r2SCAN+rVV10 gives monoclinic Y2ZrGeSe6 (C2/m) a ρ of 5.01 g/cm³, a decomposition energy (negative if stable) of 74 meV per atom and an atomization energy per atom of 5.04 eV atom⁻¹.
r2SCAN meta-GGA predicts that the (201) surface of NiBe (P213) (no spin) has a work function of 4.46 eV.
r2SCAN+rVV10 gives Li2MgAs2 (P63mc) (remark: the crystal is unstable) an exothermicity of the O2 uptake reaction of 10.67 eV per molecule.
HSE06 hybrid DFT predicts that Cr2W2O9 (C2/c) has a theoretical band gap of 1.53 eV.
r2SCAN meta-GGA gives monoclinic Al4SiC2 (Pm) a net magnetic moment μ of 0.00 μ_B/atom.
G₀W₀@HSE06 with spin-orbit coupling predicts that rhombohedral ZnGaAsPo (R3m) (start: HSE06) has a G₀W₀ margin of the topological class of 0.49 eV.
r2SCAN+rVV10 gives a (101)-oriented triclinic K5Ti6Te12 surface (P1) (remark: may be polar) a surface energy σ of 0.21 J m⁻².
r2SCAN meta-GGA predicts that rhombohedral SrY3HfN5 (R3m) has a ρ of 6.85 g/cm³, a decomposition energy (negative if stable) of 49 meV per atom and an atomization energy per atom of 6.22 eV atom⁻¹.
Experiment gives AuF3 (P6122) a formation enthalpy of -363.6 kJ/mol (single crystal, 298 K). r2SCAN+rVV10 predicts that triclinic AuF3 (P-1) (no spin) has a formation energy per atom of -1.16 eV atom⁻¹.
r2SCAN+rVV10 predicts that trigonal BaMg3Cd2Bi4 (P-3m1) has a mean atomic volume of 30.6 A^3/atom.
r2SCAN meta-GGA predicts that orthorhombic SrScCoRuAg (Pmc2_1) has a mean atomic volume of 20.8 A^3/atom.
r2SCAN meta-GGA gives tetragonal Li7O2 (I4/mmm) a formation energy per atom of -1.19 eV atom⁻¹.
r2SCAN meta-GGA gives Ca2CuO3 (Immm) a formation energy per atom of -2.42 eV atom⁻¹.
r2SCAN meta-GGA predicts that Hf5C2 (Cm) has a mean atomic volume of 17.1 A^3/atom.
r2SCAN+rVV10 predicts that trigonal Mn5TeCl9 (P-3m1) (remark: the magnetic order is undecided) has a net magnetic moment μ of 0.27 μ_B/atom.
the RPA on formation and cohesion (on r2SCAN's orbitals) gives tetragonal RbLiS (P4/nmm) an E_f (RPA) of -1.43 eV atom⁻¹.